At the r2SCAN meta-GGA level, orthorhombic aluminium thiophosphate (P222) shows a net magnetization of 0.00 Bohr magnetons per atom.
At the HSE06+D3 level, orthorhombic NbNCl (Pmmn) shows a net magnetization of 0.00 Bohr magnetons per atom.
According to r²SCAN+rVV10, Ti4NiBi2 (I4/mcm) has a net magnetization of 0.00 Bohr magnetons per atom.
According to HSE06 hybrid DFT, monoclinic PbB6O10 (C2/c) has a net magnetization of 0.00 Bohr magnetons per atom.
At the r2SCAN meta-GGA level, monoclinic Li2CoTiO4 (C2) shows a net magnetization of 0.00 Bohr magnetons per atom.
According to r2SCAN meta-GGA, orthorhombic HfPd (Pnma) has a net magnetization of 0.00 Bohr magnetons per atom.
At the r2SCAN meta-GGA level, tetragonal Pd6TlAl (P4/mmm) shows a net magnetization of 0.00 Bohr magnetons per atom.
According to r2SCAN meta-GGA, monoclinic lead selenohypodiphosphate (P2_1/c) has a net magnetization of 0.00 Bohr magnetons per atom.
At the r2SCAN meta-GGA level, tetragonal CuVBr4 (P-42c) (remark: the magnetic order is undecided) shows a net magnetization of 0.33 Bohr magnetons per atom.
At the r²SCAN+rVV10 level, tetragonal V3O6(AsO4) (P-4m2) shows a net magnetization of 0.00 Bohr magnetons per atom.
At the r²SCAN+rVV10 level, rhombohedral ScCr2NbS6 (R-3) shows a net magnetization of 0.80 Bohr magnetons per atom.
At the GGA-PBE level, cubic MgAgSn (F-43m) shows a net magnetization of 0.00 Bohr magnetons per atom.
According to r2SCAN meta-GGA, cubic Cs2TlLuF6 (Fm-3m) has a net magnetization of 0.00 Bohr magnetons per atom.
At the r²SCAN+D4 level, orthorhombic P3O4F5 (Cmc2_1) shows a net magnetization of 0.00 Bohr magnetons per atom.
According to GGA-PBE, tetragonal Rh3Pd2In6 (P4/mmm) has a net magnetization of 0.00 Bohr magnetons per atom.
According to r²SCAN+rVV10, tetragonal CsRbCr2Br6 (P4/mmm) has a net magnetization of 0.80 Bohr magnetons per atom.